First-principles data

r²SCAN run on rhombohedral In2AgMgSc4 (R-3m, no. 166) finished: C44 = 31.7 GPa
r²SCAN+rVV10 run on RbI(110)/SiC2N4(110) interface finished: separation work = 0.13 J/m², minimum distance across the interface d_min = 3.12 Å, interface dipole barrier = 0.08 eV
r²SCAN run on scheelite lutetium orthoniobate finished: polaron mass for holes = 8.6 m_e
r²SCAN run on tetragonal Sn2PdIrSr (P4/nmm, no. 129) finished: principal EFG component Vzz at the Ir site = -1.98 ×10²¹ V/m², EFG asymmetry (Ir) = 0.00
r²SCAN run on orthorhombic IrCo2Nb (Cmcm, no. 63), Ir-193 Mossbauer data finished: quadrupole splitting ΔEQ of Ir = -1.54 mm/s, principal EFG component Vzz at the Ir site = -9.81 ×10²¹ V/m², EFG asymmetry (Ir) = 0.32
r²SCAN run on β-gallium sesquioxide (C2/m, no. 12), O monovacancy neighboring Hf replacing Ga (VO–HfGa) (remark: Hf_Ga–v_O(+3) is lower with its parts further apart) finished: binding energy (Hf_{Ga}^{•} + V_{O}^{••} → (Hf_{Ga}-V_{O})^{•••}, positive if bound) = -1.08 eV
r²SCAN with spin–orbit coupling run on TaCoNi2 (I4/mmm) finished: MAE/V = 0.44 MJ/m³, magnetocrystalline energy = 0.13 meV per magnetic atom
r²SCAN with spin–orbit coupling run on hexagonal Ru3Co (P-6m2, no. 187) finished: MAE/V = -0.59 MJ/m³, magnetocrystalline energy = -0.19 meV per magnetic atom